Calculated properties

r2SCAN+rVV10 predicts that a gain peak (mostly the O-H stretch of hydrogen-bonded OH bonded to two Hf; the 3rd highest in wavenumber of 3 such) in the infrared difference spectrum (after less before, reacting groups only, field normal to the surface, 20 cm-1 line width) of the step O-H* + TaCl5 → O-TaCl4* + HCl on hydroxylated monoclinic HfO2(-111), with 2.3 terminal OH and 2.3 bridging OH per nm² (1.3 nm² cell) (remark: such values missed their lab check in r2SCAN+rVV10; the product may have lower forms) has a harmonic wavenumber of 3062 cm-1.
r2SCAN+rVV10 gives the band of the O-H stretch of hydrogen-bonded OH bonded to three La (one mode per cell) at the reacting site after the step O-H* + O-HfCl3* → (O)2HfCl2* + HCl (earlier: HfCl4 binds at O-H and loses Cl as HCl) on hydroxylated hexagonal La2O3(0001), with 10.0 OH per nm² (1.2 nm² cell) (remark: such values missed their lab check in r2SCAN+rVV10; one of several forms of this termination; the product may have lower forms) a harmonic wavenumber of 3532 cm-1 and a harmonic wavenumber with D in place of H of 2572 cm-1.
PBEsol gives the band of the bend of OH bonded to two Al (mixed with the rock of CH3 bonded to Si; the 3rd highest in wavenumber of 3 such; 3 modes per cell) at the reacting site before the step O-SiMe3* + AlMe3 → O-AlMe2* + SiMe4 (earlier: SiMe3(NMe2) binds at O-H and loses NMe2 as HNMe2) on OH-terminated α-Al2O3(0001) with 15.3 bridging OH nm⁻² (1.4 nm² surface cell) (remark: such values missed their lab check in r2SCAN+rVV10) a harmonic wavenumber (intensity-weighted mean) of 803 cm-1.
rev-vdW-DF2 predicts that the band of the Si-O stretch of OH bonded to Si (mixed with the motion of the slab's own bonds; bend of OH bonded to Si; the higher in wavenumber of 2 such; 2 modes per cell) at the reacting site after the step O-SiH2I* + H2O → O-SiH2(OH)* + HI (earlier: SiH2I2 binds at O-H and loses I as HI) on α-cristobalite SiO2(101) with 4.9 single silanols per nm² (1.6 nm² cell) (remark: such values missed their lab check in r2SCAN+rVV10; the product may have lower forms) has a harmonic wavenumber (intensity-weighted mean) of 925 cm-1.
rev-vdW-DF2 predicts that the band of the symmetric C-H stretch of CH3 bonded to Si (the higher in wavenumber of 2 such; 2 modes per cell) at the reacting site after the step SiMe3(NMe2) → SiMe3* + NMe2* on bare (10-10) facet of GaN (1.0 nm² surface cell) (remark: the product may have lower forms) has a harmonic wavenumber (intensity-weighted mean) of 2936 cm-1.
r2SCAN+rVV10 gives the band of the symmetric C-H stretch of CH3 bonded to O (one mode per cell) at the reacting site before the step OMe* + H* → MeOH (earlier: MeOH dissociates at a bond to H) on clean Mo(110) (1.1 nm² surface cell) (remark: such values missed their lab check in r2SCAN+rVV10) a harmonic wavenumber of 2999 cm-1, an anharmonic wavenumber (Morse estimate) of 2868 cm-1 and a harmonic wavenumber with D in place of H of 2144 cm-1.
r2SCAN gives P on Se's site next to Ta on W's site in 2H-WSe2 in P63/mmc (2H polytype, at the measured lattice, charge 0, Cs symmetry, local vibrational mode: the highest of 3) a harmonic wavenumber of 376 cm-1.
r2SCAN gives a nearest-neighbor H_i–N_O pair in rutile GeO2 in P42/mnm (charge +1, Cs symmetry, local vibrational mode: the 3rd highest of 3, a bend or wag of H across its bond to O) a harmonic wavenumber of 935 cm-1 and a harmonic wavenumber (¹⁸O in place of ¹⁶O at an O 0.99 Å from the defect's H) of 931 cm-1.
rev-vdW-DF2 predicts that the band of the bend of OH bonded to two Zr (the highest in wavenumber of 4 such; 4 modes per cell) on hydroxylated monoclinic ZrO2(001), with 7.5 bridging OH per nm² (1.1 nm² cell) (remark: such values missed their lab check in r2SCAN+rVV10) has a harmonic wavenumber (intensity-weighted mean) of 1028 cm-1.
RPBE at r2SCAN's lattice gives a nearest-neighbor H_i–H_i pair in romarchite (SnO) (charge 0, C4v symmetry, local vibrational mode: the 2nd highest of 3, mainly a rattling of the whole H2 molecule) (remark: rough, as the stretch pulls hard on its neighbours) a harmonic wavenumber of 858 cm-1.
RPBE at r2SCAN's lattice predicts that a nearest-neighbor N_C–C_Si pair in 3C-SiC (3C polytype, charge +1, C3v symmetry, local vibrational mode: the only one, 2-fold degenerate) (remark: may lie within the host's longitudinal optical band) has a harmonic wavenumber of 1000 cm-1.
rev-vdW-DF2 gives the band of the Si-H stretch of SiH2 bonded to two O (the lower in wavenumber of 2 such; one mode per cell) at the reacting site after the step O-H* + O-SiH2(NEt2)* → (O)2SiH2* + HNEt2 (earlier: SiH2(NEt2)2 binds at O-H and loses NEt2 as HNEt2) on amorphous InGaZnO4 with 6.9 OH per nm² (1.2 nm² cell) (remark: such values missed their lab check in r2SCAN+rVV10; one small patch, and a learned potential made the glass; the product may have lower forms) a harmonic wavenumber of 2043 cm-1.
PBEsol gives the band of the bend of NH bonded to two Si (mixed with the antisymmetric Si-N stretch of NH bonded to two Si; 5 modes per cell) at the reacting site after the step N-H* + HfCl4 → N-HfCl3* + HCl on β-Si3N4(10-10) with 4.5 NH2 and 4.5 NH per nm² (1.3 nm² cell) (remark: such values missed their lab check in r2SCAN+rVV10; the product may have lower forms) a harmonic wavenumber (intensity-weighted mean) of 1133 cm-1.
r2SCAN+rVV10 predicts that the band of the In-Cl stretch of Cl bonded to In (one mode per cell) at the reacting site after the step MoO2Cl2 → MoO2Cl* + Cl* on bare (110) facet of InAs (1.6 nm² surface cell) (remark: the product may have lower forms) has a harmonic wavenumber of 320 cm-1.
RPBE at r2SCAN's lattice gives a nearest-neighbor Zn_i–N_O pair in B4 ZnO (charge +1, C1 symmetry, local vibrational mode: the 3rd highest of 3 found about its light atoms, mostly of atoms other than the defect's N, in a phonon gap) (remark: its lab check passed, but had no case like this) a harmonic wavenumber of 283 cm-1.
r2SCAN predicts that a nearest-neighbor H_i–As_B pair in cubic BAs in F-43m (charge 0, C3v symmetry, local vibrational mode: the 2nd highest of 2, a bend or wag of H across its bond to As, 2-fold degenerate) has a harmonic wavenumber of 1011 cm-1 and a harmonic wavenumber (64-site cell, one k-point) of 994 cm-1.
r2SCAN predicts that a nearest-neighbor Si_Ga–N_P pair in zincblende GaP (charge 0, C3v symmetry, local vibrational mode: the highest of 2, shared by the defect's N and Si) has a harmonic wavenumber of 557 cm-1, a harmonic wavenumber (64-site cell, one k-point) of 554 cm-1, a harmonic wavenumber (³⁰Si in place of ²⁸Si at the defect's Si) of 551 cm-1 and a harmonic wavenumber (¹⁵N in place of ¹⁴N at the defect's N) of 545 cm-1.
RPBE at r2SCAN's lattice gives a nearest-neighbor H_i–V_Te pair in cubic ZnTe in F-43m (charge +1, C2v symmetry, local vibrational mode: the highest of 4 found about its light atoms, an asymmetric Zn-H-Zn stretch) (remark: rough, as the stretch pulls hard on its neighbours) a harmonic wavenumber (64-site cell, one k-point) of 1106 cm-1.
RPBE at r2SCAN's lattice predicts that a vacancy of Al next to interstitial H in rhombohedral LaAlO3 in R-3c (charge -2, C1 symmetry, local vibrational mode: the only one, mainly a stretch of O-H) (remark: the structure changed as it relaxed) has a harmonic wavenumber of 3403 cm-1.
PBEsol gives the band of the symmetric Mo-O stretch of O bonded to Mo and two Sn (one mode per cell) at the reacting site after the step MoO2Cl2 → MoO2Cl* + Cl* on pristine rutile SnO2(110) surface (1.3 nm² surface cell) (remark: such values missed their lab check in r2SCAN+rVV10; the product may have lower forms) a harmonic wavenumber of 605 cm-1.
r2SCAN predicts that a nearest-neighbor Si_Al–C_As pair in zincblende AlAs (charge 0, C3v symmetry, local vibrational mode: the 2nd highest of 5 found about its light atoms, 2-fold degenerate) (remark: further local modes may be missing) has a harmonic wavenumber of 557 cm-1, a harmonic wavenumber (64-site cell, one k-point) of 556 cm-1, a harmonic wavenumber (³⁰Si in place of ²⁸Si at the defect's Si) of 556 cm-1 and a harmonic wavenumber (¹³C in place of ¹²C at the defect's C) of 539 cm-1.
rev-vdW-DF2 gives the band of the Ru-C stretch of CH bonded to two C and Ru (mixed with the skeletal bend at CH bonded to two C and Ru; one mode per cell) at the reacting site before the step C5H5* + H* → CpH (earlier: CpH dissociates at a bond to H) on clean Ru(0001) (1.0 nm² surface cell) (remark: such values missed their lab check in r2SCAN+rVV10) a harmonic wavenumber of 383 cm-1.
r2SCAN gives a nearest-neighbor Sn_C–O_C pair in diamond (C) (charge -1, C1 symmetry, local vibrational mode: the only one, mainly a stretch of C-O) a harmonic wavenumber of 1505 cm-1, a harmonic wavenumber (¹⁸O in place of ¹⁶O at the defect's O) of 1472 cm-1 and a harmonic wavenumber (¹³C in place of ¹²C at a C 1.29 Å from the defect's O) of 1477 cm-1.
HSE06 at r2SCAN's lattice gives Ge on Al's site next to interstitial H in wurtzite AlN in P63mc (charge 0, Cs symmetry, local vibrational mode: the highest of 3, mainly a stretch of Ge-H) a harmonic wavenumber of 1708 cm-1.
RPBE predicts that C on S's site next to Cl on S's site in 2H-MoS2 in P63/mmc (2H polytype, at the measured lattice, charge +1, C3v symmetry, local vibrational mode: the 2nd highest of 2, 2-fold degenerate) has a harmonic wavenumber of 609 cm-1.